Calculated properties

HoPt2In (#194) was studied in r2SCAN, where its formation energy equals -1.10 eV/atom.

Within r2SCAN, EuAcPd4 (F-43m) is found to have a plasma frequency of 3.57 eV, a rms Fermi velocity of 3.88 ×10⁵ m/s, a resistivity times mean free path of 16.0 ×10⁻¹⁶ Ω m² and a spin polarisation of current of -8 %.

Mg2CdZnO4 (#121) was studied in r2SCAN, where its quadrupole coupling size (O) equals 1.86 MHz and its highest NQR line (O) equals 0.522 MHz.

Within r2SCAN, La4MgCo (F-43m) is found to have an interband ε2 (0.5 eV) of 112, an interband ε2 (0.75 eV) of 72, an interband ε2 (1 eV) of 59, an interband ε2 (1.25 eV) of 46, an interband ε2 (1.5 eV) of 34 and an interband ε2 (2 eV) of 24.